compound; space group; functional; remark; result
CaMnBiBr; Pmm2; DFT-HSE06; not the ground state; magnetic moment 1.25 Bohr magnetons per atom
Ta2Se5; Cmmm; MACE-MPA-0 (machine-learned potential); -; lowest ω_opt(Γ) (< 0 if imaginary) -28.08 cm-1